First-principles data

- BaRuIrGe2 (space group I-4m2, tetragonal), (100) surface plane, 17.1 Å film: HISS work function φ 3.77 eV
- FeIr5In4 (space group P4/mmm), (110) surface, 8.5 Å film: PBEsol average nearest-neighbor distance 2.666 angstrom, slab thickness between the outermost nuclei 7.002 angstrom, shortest interatomic distance 2.451 angstrom
- Y2Pt2In3 (space group C2/m, monoclinic): r²SCAN+SOC cell volume per atom 22.1 Å3/atom
- Fe5Al4Si (space group P4/mmm, tetragonal), (110) surface plane, 4.0 Å film: HSE06 calculated band gap 0.00 eV
- CaTlI3 (space group P2_1/m, monoclinic), freestanding sheet, 2 layers: vdW-DF-cx ionization potential (IP) 5.75 eV
- Mg2ScTaO6 (space group R3, rhombohedral), titanium substituting for scandium, 1 in 4: PBEsol+SOC net spin magnetization integrated over the cell 0.991 μ_B, largest atomic spin magnetic moment 0.711 μ_B, highest atom-resolved orbital moment mL in absolute value 0.012 μ_B
- Y3AsS2 (space group Immm, orthorhombic), (100) surface plane, 3.9 Å film: rev-vdW-DF2 mean density of states in a window of roughly ±0.2 eV centred on EF 0.903 states/eV per atom
- CuAuLi8 (space group I4_1/a, tetragonal): r2SCAN calculated density 3.287 g/cm³, average nearest-neighbor distance 2.717 angstrom, lattice parameter along the a axis 8.800 angstrom, cell length c 8.247 angstrom, average distance d_avg from Au to the 12 nearest atoms 2.794 angstrom, average distance d_avg from Cu to the 12 nearest atoms 2.802 angstrom